Q: What does DD-PBE0 on HSE06 geometries give for substitutional Ir on the In site in bixbyite indium(III) oxide [Ia-3, cubic] (charge +1, spin 1/2, on the In site with 6 O at a mean 2.18 Å, about Ci symmetry, nucleus: In with 6 O at 2.13 to 2.26 Å, 3.35 Å from the atom with the most spin, mean of 2 alike) (remark: the isotropic part lacks core polarization)?
A: The ¹¹⁵In isotropic hyperfine constant is -19.8 MHz and the anisotropic ¹¹⁵In hyperfine interaction constant b (A∥ = a + 2b) is 0.32 MHz.